Task: estimate the r2SCAN meta-GGA result for the Si-decorated Σ5 (310)[001] symmetric tilt grain boundary in bcc Mo (number of solute atoms per unit GB area = 1.27 nm⁻²) (remark: this method missed its lab check).
Answer: energy change on moving the solute from its most stable bulk Mo site to the most stable segregation site (negative if bound) -0.58 eV